{"compound": "C4H16Ga2MnN4S4", "space_group": "C2/c", "method": "r2SCAN+rVV10", "bulk modulus K [GPa]": 23}
{"compound": "Mg3Pd4Ga4", "space_group": "Immm", "method": "r2SCAN meta-GGA", "bulk modulus K [GPa]": 97}
{"compound": "Y2BrCl2", "space_group": "C2/m", "method": "r2SCAN+rVV10", "bulk modulus K [GPa]": 37}
{"compound": "BiIn2Te3", "space_group": "Immm", "method": "r2SCAN+rVV10", "bulk modulus K [GPa]": 44}
{"compound": "Hf2NiSi2", "space_group": "C2/m", "method": "r2SCAN meta-GGA", "bulk modulus K [GPa]": 176}
{"compound": "CaMnNiAs2", "space_group": "I-4m2", "method": "r2SCAN meta-GGA", "bulk modulus K [GPa]": 58}
{"compound": "Hf2CrAl3", "space_group": "P63/mmc", "method": "r2SCAN meta-GGA", "bulk modulus K [GPa]": 123}
{"compound": "NaAuIn2", "space_group": "Cmcm", "method": "r2SCAN meta-GGA", "bulk modulus K [GPa]": 52}
{"compound": "YVMnSi2", "space_group": "I-4m2", "method": "r2SCAN meta-GGA", "bulk modulus K [GPa]": 102}
{"compound": "Pd2NbAl", "space_group": "P4/mmm", "method": "r2SCAN meta-GGA", "bulk modulus K [GPa]": 191}
{"compound": "Ba3Au2In", "space_group": "P4/mmm", "method": "r2SCAN meta-GGA", "bulk modulus K [GPa]": 31}
{"compound": "BaYAuTe3", "space_group": "P21/m", "method": "r2SCAN+rVV10", "bulk modulus K [GPa]": 38}